Compound & System & Method & Transition-state Ru–Cl bond length for the bond being broken [Å] & Absolute value of the transition-state imaginary frequency, frozen slab [cm-1] & net Bader charge on the adsorbate in the activated complex [e] & ZPE correction to the forward barrier [eV] \\
\hline
RuCl2(CO)3* → RuCl(CO)3* + Cl* on Ru(0001) precovered with 3.9 CH3/nm² & A = 1.02 nm² & rev-vdW-DF2 & 3.31 & 29 & -1.30 & -0.01 \\